{"formula": "zinc blende ZnO with Li on 16.7% of the cation sites and In on 16.7% of the cation sites", "case": "stress-free, one quasi-random Zn32Li8In8O48 cell", "xc": "DFT (r2SCAN)", "remark": "not checked against measurements", "energy relative to the wurtzite phase [meV per formula unit]": 8.3}
{"formula": "normal As-As bond with an extra Cl atom near the Al₂O₃/In₀.₅Ga₀.₅As(001) interface with As termination", "case": "in the In₀.₅Ga₀.₅As, 1.2 Å away from interface 1 with Al₂O₃, top (001) face, arsenic termination", "xc": "hybrid DFT (HSE06)", "remark": "one site in one model; the passivant doesn't stay bonded at the defect; includes a wider rearrangement of the stack; this method missed its lab check", "transition level above valence band of In0.5Ga0.5As (0/-1) [eV]": 0.12}
{"formula": "amorphous oxide of Ga and Zn in the atomic ratio 1:2", "case": "O atom (bonded to 2 Ga and 1 Zn; 3.20 Å from the defect) at interstitial H (charge -1; as a hydroxyl; nearest metals Zn at 2.4 Å, Zn at 2.4 Å, Zn at 2.7 Å, Zn at 2.9 Å and Ga at 3.3 Å)", "xc": "DFT (r2SCAN)", "remark": "not checked against measurements; a learned potential made the glass; metals trap two of the electrons, and in HSE06 such forms are almost never as stable as charge +1; includes a lasting rearrangement of the glass; without the cell's charged background, about 0.2 eV higher per unit of positive charge; with the core hole its sign may differ", "initial-state O 1s binding-energy shift (relative to its element's mean in the defect-free film) [eV]": 0.09, "initial-state O 1s binding-energy shift (relative to the same atom without the defect) [eV]": 0.11}
{"formula": "sheet of NbOI₂-type TaOClBr, Cl side up and Br side down", "case": "structure relaxed starting from a polar configuration", "xc": "HSE06 on r2SCAN+rVV10 geometries", "remark": "not checked against measurements; it has no polar well", "calculated band gap [eV]": 1.88}
{"formula": "wurtzite BeO", "sg": "P63mc", "case": "Nb on Be's site", "xc": "hybrid DFT (HSE06)", "zero phonon line (electron capture at charge +2) [eV]": 5.91, "relaxation energy (electron capture at charge +2) [eV]": 1.17, "mean phonon energy (electron capture at charge +2) [meV]": 108, "lower bound on the Huang Rhys factor (electron capture at charge +2)": 10.8, "classical barrier to nonradiative capture (electron capture at charge +2) [eV]": 4.83, "emission peak if radiative (electron capture at charge +2) [eV]": 4.74}
{"formula": "a-InGaZnO (In:Ga:Zn = 2:3:1)", "case": "Ga atom (bonded to 5 O at 1.86 to 2.33 Å), non-defective cell, melt-quench realization 4", "xc": "r2SCAN with semicore states", "remark": "such values missed their lab check; a learned potential made the glass", "quadrupole coupling C_Q of ⁷¹Ga [MHz]": -10.0}
{"formula": "O-vacancy defect near the Al-doped HfO₂/SiO₂/Si(001) interfaces", "case": "0.8 Å into the amorphous SiO2 from interface 2, the first interface of SiO2 with HfO2, total charge 0, reaction: Si-Si + a free H atom → Si• + H-Si, or a bridge of H", "xc": "DFT (r2SCAN)", "remark": "one path at one site in one model; may include a change elsewhere in the stack; the start is hardly a minimum; not checked against measurements", "forward barrier [eV]": 0.03, "reaction energy (final less initial state) [eV]": -0.93}
{"formula": "hexagonal AlNTi₂", "sg": "P6₃/mmc", "case": "Ga substituting for Ti (Ga(Ti))", "xc": "RPBE on r2SCAN geometries", "remark": "not checked against measurements", "solution energy (against bulk Ga and bulk Ti) [eV]": 3.01}